Computed values

compound, case, theory, remark, result
amorphous Al₂O₃ surface bearing 7.2 OH groups per nm², "reaction O-H* + MoO2Cl2 → O-MoO2Cl* + HCl at a full inhibitor layer of methanethiol (bound by MeSH + OH* → CH3S* + H2O; 4.5 per nm²), 1.11 nm² cell, gas at 10 Pa", transition-state theory on HSE06-D3(BJ)//r2SCAN+rVV10, not checked against measurements; one patch of a glass that a learned potential made; the slab has a lower form; with estimated vibrations, log10 of the forward rate constant from the adsorbed state (s⁻¹) at 400 °C 1.0
amorphous SiO2 with 4.1 OH per nm², "reaction O-[C6H15Si]* + HfCp(NMe2)3 → O-Hf(C5H5)(NMe2)2* + [C6H15Si]NMe2 (HfCp(NMe2)3 = (cyclopentadienyl)tris(dimethylamido)hafnium) at a full inhibitor layer of butyl(dimethylamino)dimethylsilane (bound by SiMe2(nBu)(NMe2) + H* → SiC6H15* + C2H7N; 2.1 per nm²), less one molecule per cell,, 1.45 nm² cell, gas at 10 Pa", transition-state theory on HSE06-D3(BJ)//r2SCAN+rVV10, "not checked against measurements; from a constrained structure, not a true saddle; one patch of a glass that a learned potential made; the slab has a lower form; with estimated vibrations", log10 of the forward rate constant from the adsorbed state (s⁻¹) at 250 °C -7.6
amorphous Si₃N₄ surface with 4.3 NH₂ nm⁻² and 4.3 NH nm⁻², "reaction [C7H5O2]* + MoO2Cl2 → Cl* + [C7H5O2]MoO2Cl at a full inhibitor layer of benzoic acid (bound by PhCOOH + NH2* → C7H5O2* + NH3; 4.3 per nm²), less one molecule per cell,, 1.16 nm² cell, gas at 10 Pa", transition-state theory on optB88-vdW//r2SCAN+rVV10, "not checked against measurements; from a constrained structure, not a true saddle; its edge-sharing tetrahedra may be unusually reactive; one patch of a glass that a learned potential made; the slab has a lower form; the true top may be higher; with estimated vibrations", log10 of the forward rate constant from the adsorbed state (s⁻¹) at 400 °C 1.1
amorphous HfO₂ surface bearing 6.7 OH groups per nm², "reaction [I]* + Hf(NMe2)4 → NMe2* + [I]Hf(NMe2)3 (Hf(NMe2)4 = tetrakis(dimethylamido)hafnium) at a full inhibitor layer of iodoethane (bound by EtI → C2H5* + I*; 1.7 per nm²), less one molecule per cell,, 1.19 nm² cell, gas at 10 Pa", transition-state theory on ωB97M-V//r2SCAN+rVV10, "not checked against measurements; from a constrained structure, not a true saddle; one patch of a glass that a learned potential made; the constraint may raise the top; with estimated vibrations", log10 of the forward rate constant from the adsorbed state (s⁻¹) at 250 °C -0.2
bare Ru(0001) surface, "reaction [C5H6O2]H* + Hf(MeCp)2Me(OMe) → [C5H6O2]Hf(MeCp)2(OMe)* + CH4 (Hf(MeCp)2Me(OMe) = methoxo(methyl)bis(methylcyclopentadienyl)hafnium) at a full inhibitor layer of acetylacetone (enol) (bound by Hacac → C5H7O2* + ½ H2; 2.5 per nm²), less one molecule per cell,, 1.57 nm² cell, gas at 10 Pa", transition-state theory on optB88-vdW//r2SCAN+rVV10, not checked against measurements; with estimated vibrations, log10 of the forward rate constant from the adsorbed state (s⁻¹) at 250 °C -2.1
bare W(110), "reaction Mo(cht)(CO)3 → C10H7MoO3* + H* (by C-H scission; Mo(cht)(CO)3 = tricarbonyl(cycloheptatriene)molybdenum) at a full inhibitor layer of acetylacetone (enol) (bound by Hacac → C5H7O2* + ½ H2; 2.7 per nm²), 1.48 nm² cell, gas at 10 Pa", transition-state theory on rev-vdW-DF2//r2SCAN+rVV10, not checked against measurements; with estimated vibrations, log10 of the forward rate constant from the adsorbed state (s⁻¹) at 250 °C -16.2